Computed values

| compound | case | theory | remark | result |
|---|---|---|---|---|
| a-Y2Si2O7 | reaction Si-O + NH3 → Si-NH2 + H-O of one molecule with one Si-O bond, at a 1.64 Å scissile bond chosen as representative, where the attacked silicon has 4 O ligands and the leaving oxygen binds 1 Si and 2 Y at 121° and 128° to the bond | transition-state theory on r2SCAN+rVV10 | not checked against measurements; a learned potential made the glass; other bonds change too; may be several orders of magnitude too high; the search is unsure in glasses with a metal; the highest of 4 saddles; the H passes by way of another atom; includes the molecule's move from another atom, where it may react more easily; rough, as the saddle's unstable mode wasn't resolved; a higher saddle may lie on the way; no tunnelling or back reaction | log10 of the rate constant in s⁻¹ from the pre-reaction complex at 25 °C -27.0 |
| a-Si4O5N2 | reaction Si-N + HCl → Si-Cl + H-N of one molecule with one Si-N bond, for one typical Si–N bond of length 1.73 Å, Si bound to 2 O and 2 N, departing N bound to 3 Si, Si–N–Si angles of 107° and 129° to this bond | transition-state theory on r2SCAN+rVV10 | not checked against measurements; a learned potential made the glass; may be several orders of magnitude too high; the attacked bond doesn't fully break; no tunnelling or back reaction | log10 of the rate constant in s⁻¹ from the pre-reaction complex at 25 °C -18.8; log10 of the rate in s⁻¹, normalized per bond, at the equilibrium gas loading for 1 bar and 25 °C -18.9 |
| hydrogen outdiffusion at the copper (100) surface | adsorbed hydrogen at 10.2 atoms/nm² (6 per cell), the least strongly bound atom going from its preferred site ≤2.15 Å deep to its preferred surface site, co-adsorbates left on the surface, classical hopping without tunneling | BEEF-vdW + harmonic transition-state theory on rescaled rev-vdW-DF2 geometries and vibrations | not checked against measurements; a host atom moved far off its site; metastable, as a structure with another adatom moved lies lower; rough, as the saddle is mainly a motion of other atoms; the saddle leads to a state with another adatom moved; almost no barrier, so only a formal rate | log₁₀(k/s⁻¹) at 200 °C 13.0; log₁₀(k/s⁻¹) at 300 °C 13.1; log₁₀(k/s⁻¹) at 400 °C 13.1 |
| N diffusion into the Si-terminated ZrSi2(021) surface | axes c < a < b, the most weakly bound atom of an adsorbed layer of 4.9 N atoms/nm² (3 per cell), with the others left on the surface, from its most stable site up to 2.58 Å deep to that 2.58 to 5.16 Å deep | RPBE + harmonic transition-state theory on rescaled rev-vdW-DF2 geometries and vibrations | not checked against measurements; a lower route may have been missed | log₁₀(k/s⁻¹) at 200 °C -11.7; log₁₀(k/s⁻¹) at 300 °C -7.4; log₁₀(k/s⁻¹) at 400 °C -4.3 |
| carbon outdiffusion at the molybdenum (100) surface | 1.3 C/nm², most stable site at 2.15–4.3 Å depth → most stable site at depth ≤ 2.15 Å | BEEF-vdW + harmonic transition-state theory on rescaled rev-vdW-DF2 geometries and vibrations | the same calculation in rev-vdW-DF2 missed its lab check | log₁₀(k/s⁻¹) at 200 °C -1.8; log₁₀(k/s⁻¹) at 300 °C 0.8; log₁₀(k/s⁻¹) at 400 °C 2.7 |
| diffusion of subsurface S toward the Si-terminated NiSi2(111) surface | initial state: most stable subsurface site down to 2.58 Å, final state: most stable surface site, 2.0 S atoms nm⁻² | RPBE + harmonic transition-state theory on rescaled rev-vdW-DF2 geometries and vibrations | not checked against measurements; a host atom moved far off its site; metastable, as a structure with a displaced host atom lies lower; the saddle leads to a state with a displaced host atom | log₁₀(k/s⁻¹) at 200 °C 12.0; log₁₀(k/s⁻¹) at 300 °C 12.2; log₁₀(k/s⁻¹) at 400 °C 12.4 |
| amorphous SiOₓ with x = 1.75 (modelled as Si40O70) | reaction Si-Si + HBr → Si-Br + H-Si of one molecule with one Si-Si bond, at one 2.35 Å bond picked as typical, with the attacked Si bonded to 3 O and 1 Si, and the leaving Si to 3 O and 1 Si at angles of 106°, 109° and 117° to the bond | transition-state theory on r2SCAN+rVV10 | not checked against measurements; the glass is a bond-switching model; other bonds change too; may be several orders of magnitude too high; no tunnelling or back reaction | log10 of the rate constant in s⁻¹ from the pre-reaction complex at 25 °C -20.0; log10 of the rate in s⁻¹, normalized per bond, at the equilibrium gas loading for 1 bar and 25 °C -25.5 |
| B diffusing outward at the Ni(100) surface in the ferromagnetic state | initial state: most stable subsurface site down to 2.15 Å, final state: most stable surface site, 1.8 B atoms nm⁻² | r2SCAN+rVV10 + harmonic transition-state theory on rescaled rev-vdW-DF2 geometries and vibrations | not checked against measurements; a host atom moved far off its site | log₁₀(k/s⁻¹) at 200 °C 6.1; log₁₀(k/s⁻¹) at 300 °C 7.3; log₁₀(k/s⁻¹) at 400 °C 8.1 |
| silicon-rich amorphous SiN:H network in which H makes up 13% of the atoms (Si52N56H16 cell) | reaction Si-Si + NH3 → Si-NH2 + H-Si of one molecule with one Si-Si bond, one 2.43 Å Si–Si bond picked for a low transition state, attacked Si bonded to 3 N and 1 Si, leaving Si bonded to 1 H, 2 N and 1 Si at 106°, 110° and 117° to the bond | transition-state theory on r2SCAN+rVV10 | not checked against measurements; the glass is a bond-switching model; other bonds change too; may be several orders of magnitude too high; the highest of 2 saddles; leaves out any barrier to the bond's final parting; a higher saddle may lie on the way; no tunnelling or back reaction | log10 of the rate constant in s⁻¹ from the pre-reaction complex at 25 °C -11.6; log10 of the rate in s⁻¹, normalized per bond, at the equilibrium gas loading for 1 bar and 25 °C -14.1 |
| diffusion of subsurface F toward the Si-terminated IrSi(011) surface | b<a<c axes, the most weakly bound of 4 adsorbed F atoms per cell (5.1 atoms/nm²), the others staying on the surface, from the minimum-energy site in the 2.15–4.3 Å depth range to the minimum-energy site in the 0–2.15 Å depth range | r2SCAN+rVV10 + harmonic transition-state theory on rescaled rev-vdW-DF2 geometries and vibrations | not checked against measurements; a whole plane shifted sideways, so it may depend on the slab's size | log₁₀(k/s⁻¹) at 200 °C 5.3; log₁₀(k/s⁻¹) at 300 °C 6.6; log₁₀(k/s⁻¹) at 400 °C 7.6 |
| H migration toward the interior of rhodium at its stepped (211) surface | surface → subsurface (0–2.15 Å) step for the most weakly bound of 9.9 H nm⁻² (7/cell), between the most stable sites of each, other adatoms on the surface, no tunneling | RPBE + harmonic transition-state theory on rescaled rev-vdW-DF2 geometries and vibrations | not checked against measurements; the saddle leads to a state with another adatom moved | log₁₀(k/s⁻¹) at 200 °C 5.1; log₁₀(k/s⁻¹) at 300 °C 6.5; log₁₀(k/s⁻¹) at 400 °C 7.5 |
| oxygen outdiffusion at the palladium (111) surface | least strongly bound atom of the O adlayer (10.1 nm⁻², 6 per cell), from its lowest-energy site within 2.15 Å below the surface to its lowest-energy adsorption site, other adatoms remaining on the surface | BEEF-vdW + harmonic transition-state theory on rescaled rev-vdW-DF2 geometries and vibrations | not checked against measurements; a host atom moved far off its site; metastable, as a structure with a displaced host atom lies lower; the highest saddle may be that of a move along the surface; rough, as the saddle is mainly a motion of other atoms; the saddle leads to a state with another adatom moved | log₁₀(k/s⁻¹) at 200 °C 4.9; log₁₀(k/s⁻¹) at 300 °C 6.4; log₁₀(k/s⁻¹) at 400 °C 7.4 |